First-principles data

According to DFT (r2SCAN), ZnHgF3 (P-31m, No. 162) has a volume per atom of 18.2 Å3/atom.
At the r2SCAN+rVV10 level, TlOH (thallium(I) hydroxide) (P2_13, No. 198) shows a volume per atom of 15.8 Å3/atom.
At the r2SCAN+rVV10 level, LiBaBr3 (Cmcm) shows a volume per atom of 28.4 Å3/atom.
According to DFT (r2SCAN), ZnCdNa2F6 (R3, No. 146) has a volume per atom of 13.1 Å3/atom.